{"formula": "initially clean monoclinic HfO2(-111) with 5.3 HBr per nm² adsorbed", "case": "1.31 nm² cell", "xc": "rev-vdW-DF2//r²SCAN+rVV10", "remark": "a rebuilt layer, which a real surface needn't reach", "shift of the vacuum level from the unmodified surface, relative to the potential deep in the slab [eV]": 1.17}